the reaction CCHCC* → CCHC* + C* on Si-terminated HfSi(210) (axes b < c < a) by harmonic transition-state theory on RPBE//rev-vdW-DF2 (remark: the surface itself rearranges) -> log10 k_b (s⁻¹ per site, unit coverages) at 300 °C 5.1
ZrHCl3 adsorbed on Al-terminated D023-ZrAl3(110) by rev-vdW-DF2 (remark: this method missed its lab check) -> E_form (ref. Zr(s), HCl(g), H2(g)) -6.45 eV
monoclinic HfO2 (space group P21/c), Ca on Hf's site next to interstitial F, net spin 1 μB at charge -2 and 0 μB at charge -3, in a metastable form at charge -3 by r2SCAN (remark: one charge is never the lowest (negative U)) -> ΔQ (-2/-3) 3.33 amu^½ Å, largest single-atom relaxation between charge states -2 and -3 0.37 angstrom
a-InGaZnO4 terminated by OH at an areal density of 6.9 nm⁻², band of the C-C stretch of CH3 bonded to C (mixed with the O-C stretch of CH bonded to two C and O; the lower in wavenumber of 2 such; one mode per cell) at the reacting site before the step O-AlMe(OiPr)* + H2O → O-Al(OH)(OiPr)* + CH4 (earlier: AlMe2(OiPr) monomer binds at O-H and loses Me as CH4), 1.2 nm² cell by PBEsol (remark: such values missed their lab check in r2SCAN+rVV10; one small patch, and a learned potential made the glass) -> harmonic frequency ω 830 1/cm
CH3N(CH3)CH(O)CHN(CH3)CH3(ads) → CH3N(CH2)CHCH(O)N(CH3)CH3(ads) + H(ads) on the Co(0001) surface by rev-vdW-DF2 (remark: not checked against measurements) -> reaction energy for separately adsorbed reactants and products -0.21 eV
GaN, B_{Ga}-Mn_{Ga} associate, charge +2, Cs symmetry by RPBE at r2SCAN's lattice -> mean separation of the defect's boron atom from 3 neighbouring nitrogen atoms 1.530 angstrom
thermal ALD of Ni2Si on Ni-terminated δ-Ni2Si(100) (axes b < a < c) from Ni(PF3)4, then SiH3Cl, doses: 10 Pa for 2 s then 100 Pa for 10 s, with 5 s purges by a mean-field microkinetic model on r2SCAN+rVV10//rev-vdW-DF2 (worse than guessing on published processes) (remark: this model missed its lab check; growth from the precursor alone may be false; saturation is unsure, as dense layers rebuild the surface; unlimited, CVD-like growth from an endless supply of gas, off the film's composition) -> net Ni atom uptake per ALD cycle at 100 °C 1.1 atoms/nm², net Si atom uptake per ALD cycle at 100 °C 2.1 atoms/nm²
the reaction Mo((CH3)3CN)2(N(CH3)2)2* → Mo((CH3)3CN)(N(CH3)2)2* + (CH3)3CN* on Mo(110) precovered with 4.6 CO per nm², 1.75 nm² cell by rev-vdW-DF2 -> stretched Mo-N bond length in the TS geometry (bond breaking) 3.70 angstrom, ν_imag of the transition state (magnitude, slab frozen) 98 1/cm, q_ads(TS), net Bader charge -1.23 e, ΔZPE‡ (forward) 0.00 eV
interstitial O in amorphous In-Ga-Zn oxide (In:Ga:Zn = 1:2:1), at a site where it rests at charge 0 as a peroxide ion, with O bonded to Ga at 1.91 Å, Zn at 1.94 Å, and O bonded to Ga at 1.87 Å by r2SCAN (remark: a learned potential made the glass; not checked against measurements, and a related check on crystals missed; a single hole may be bound too weakly; one site in one model; includes a lasting rearrangement of the glass) -> effective electron–electron correlation energy U 0.16 eV
h-BN, point defect N_{B}, at the measured lattice, charge -1, spin 1/2, about Cs symmetry, nucleus: B with 3 N at 1.44 to 1.46 Å, 4.45 Å from the atom with the most spin, mean of 2 alike by HSE06 (remark: a lower, rearranged state exists) -> e²qQ/h for ¹¹B 3.65 MHz, quadrupole asymmetry parameter 0.12, site spin magnetisation (Voronoi-cell integration) 0.002 electrons, integrated p spin density inside the atomic PAW sphere 0.001 electrons
amorphous In-Ga-O with In:Ga = 2:1, Ga atom (neighbours O at 1.87, 1.91, 1.96 and 2.24 Å; H at 1.64 Å; nearest metal Ga at 2.81 Å; 1.64 Å from the defect) at an O vacancy holding one H (charge +1; as H on metal; the missing O was bonded to 2 In and 2 Ga; nearest metals Ga at 1.8 Å, In at 2.2 Å, Ga at 2.3 Å, In at 2.4 Å and Ga at 3.4 Å) by r2SCAN ΔSCF (remark: not checked against measurements; a learned potential made the glass; the structure isn't a minimum in HSE06; without the cell's charged background, about 0.2 eV higher per unit of positive charge) -> Ga 2p core-level binding energy shift relative to the Ga average in the defect-free film 0.16 eV
β-Si3N4(10-10) with 4.5 NH2 and 4.5 NH per nm², after adsorbing 4.5 HF per nm², 1.32 nm² cell by r2SCAN+rVV10 (remark: from a provisional projection) -> initial mean ICOHP of intact Si–N backbonds, surface Si later bonded to 1 added F -8.15 eV, mean ICOHP per intact Si–N back bond in the modified surface, surface Si carrying 1 added F -8.48 eV